First-principles data

[GGA-PBEsol] Nb6RhAu (Pm-3) (remark: without LO-TO splitting): ω_max(Γ) = 283 1/cm
[MACE-MPA-0 (machine-learned potential)] TiSi2-type RuAl2, ε_[010] = -1.5%, uniaxial (remark: without LO-TO splitting): ω_max(Γ) = 379 1/cm
[r²SCAN+D3(BJ)] Cs2LiRhF6 (P-3m1) (remark: without LO-TO splitting): ω_max(Γ) = 557 1/cm
[PET-OMAD-S (machine-learned potential)] In2GaAl2P5 (I-4m2, tetragonal) (remark: without LO-TO splitting): ω_max(Γ) = 435 1/cm
[HSEsol] ZrIn3 (I4/mmm, tetragonal), +1.2% equibiaxial strain in (001) (remark: without LO-TO splitting): ω_max(Γ) = 182 1/cm
[GGA-PBEsol] Li3H3I2ClBr3 (Cm, monoclinic), +1% equibiaxial strain in (001) (remark: without LO-TO splitting): ω_max(Γ) = 2381 1/cm
[r2SCAN meta-GGA] AuSb (Cmcm, orthorhombic) (remark: without LO-TO splitting): ω_max(Γ) = 158 1/cm
[HSE12+SOC] AuAg2Sn (P4/mmm, tetragonal) (remark: without LO-TO splitting): ω_max(Γ) = 140 1/cm
[GGA-PBEsol] Ga2AsSb (Pmm2, orthorhombic) (remark: without LO-TO splitting): ω_max(Γ) = 254 1/cm
[r2SCAN meta-GGA] Sn4MgSe2Te3 (R3m, rhombohedral), constrained to the Pb4MgSe2Te3 lattice (remark: without LO-TO splitting): ω_max(Γ) = 186 1/cm
[CHGNet 0.3.0 (machine-learned potential)] B2Al4P5As (P3m1), +0.75% biaxial strain in the (0001) plane (remark: without LO-TO splitting): ω_max(Γ) = 669 1/cm
[PET-OMAD-S (machine-learned potential)] Ge13C (I-4m2, tetragonal), -2% equibiaxial strain in (001) (remark: without LO-TO splitting): ω_max(Γ) = 501 1/cm
[r2SCAN meta-GGA] Be3HgS4 (Cmmm) (remark: without LO-TO splitting): ω_max(Γ) = 451 1/cm
[PET-MAD-S 1.6 (machine-learned potential)] Sn5Ge4Si (Imm2), +0.75% shear strain between [001] and [100] (remark: without LO-TO splitting): ω_max(Γ) = 335 1/cm
[HSE06 hybrid DFT] ScAuPtZn (F-43m, cubic) (remark: without LO-TO splitting): ω_max(Γ) = 235 1/cm
[HSE06 hybrid DFT] ScZrSi2Sb2 (P4mm, tetragonal) (remark: without LO-TO splitting): ω_max(Γ) = 317 1/cm